PBEsol run on CrRh4 (space group I4/m) (remark: without LO-TO splitting) finished: highest phonon wavenumber at q = 0 (without LO–TO splitting) = 234 cm^-1